DFT results

When GaInSSe2 [Cc] is calculated with r²SCAN+SOC (remark: doubtful: it includes the strain energy of another functional's geometry), the enthalpy of mixing ΔH_mix from the Imm2 end members Ga2SSe2 and In2SSe2 is -2.050 meV atom⁻¹.